{"formula": "NaAgGa2O4 (110)", "sg": "I-4", "xc": "DFT (r2SCAN)", "specific surface energy [J m⁻²]": 1.20}
{"formula": "LaSnBi (151)", "sg": "Cmcm", "xc": "r2SCAN+rVV10", "WF [eV]": 3.71}
{"formula": "CrSnAsO6", "sg": "P-31c", "xc": "HSE06, on the structure from r2SCAN+U, of the electrons alone, at long wavelengths", "n_HSE06": 2.091, "HSE06-calculated refractive-index anisotropy Δn": 0.127}
{"formula": "CdAl4Sb4S", "sg": "Cm", "case": "gap: own, wavelength: 633, pitch: 285, height: 316", "xc": "Meep, on r2SCAN+rVV10", "efficiency of one zone of a flat lens at a wavelength of 633 nm [%]": 36.4}
{"formula": "Cu3MgAs4O14", "sg": "P1", "xc": "r2SCAN+U", "compression modulus [GPa]": 74}
{"formula": "cubic cadmium selenide", "sg": "F-43m", "xc": "r2SCAN+rVV10", "theoretical density [g/cc]": 5.60, "ΔE vs. competing phases [meV per atom]": -376, "E_coh per atom [eV atom⁻¹]": 2.74, "experiment": "density = 5.66 g/cm³ (zinc blende); CdSe (P63mc): cohesive energy = 484 kJ/mol (heats of formation)"}
{"formula": "NiSn(BO3)2 (11-26)", "sg": "R-3", "xc": "r2SCAN+U", "specific surface energy [J m⁻²]": 1.29}
{"formula": "Re2N", "sg": "P63/mmc", "xc": "rev-vdW-DF2", "volume per atom [Å^3/atom]": 11.5}